{"formula": "tantalum niobium sulfide TaNbS5", "sg": "#6", "xc": "r2SCAN", "mean distance between the S site and its first-shell neighbors [angstrom]": 2.424}
{"formula": "C10H5F5Fe", "sg": "#11", "case": "at 2 GPa", "xc": "SOGGA11-X", "theoretical bandgap energy [eV]": 7.08}
{"formula": "V5Rh6Ni intermetallic", "sg": "#71", "case": "[100] axis strained uniaxially by -2%", "xc": "PBEsol", "average volume per atom [Å^3/atom]": 12.9}
{"formula": "V2PdCu intermetallic", "sg": "#123", "xc": "PBEsol", "formation energy from the elements [eV/atom]": -0.07}
{"formula": "barium scandium tin fluoride BaScSnF", "sg": "#129", "xc": "GLLB-SC", "CBM effective mass [m0]": 1.17}
{"formula": "CuGe2P3", "sg": "#44", "lab value": "CuGe2P3 (phase not stated): density 4.318 g/cm³", "xc": "r2SCAN", "length of lattice vector a [angstrom]": 3.784, "b-axis length [angstrom]": 11.31, "c-axis length [angstrom]": 5.366, "crystal density [g/cm^3]": 4.365, "mean nearest-neighbour distance [angstrom]": 2.270}
{"formula": "sodium calcium hafnium telluride Na2CaHfTe4", "sg": "#10", "case": "biaxial ε∥ = +1%, (010) plane", "xc": "r2SCAN", "theoretical minimum direct energy gap [eV]": 0.525}
{"formula": "La2Sb2O4I3Br", "sg": "I4mm", "xc": "rev-vdW-DF2", "formation energy from the elements [eV/atom]": -2.11}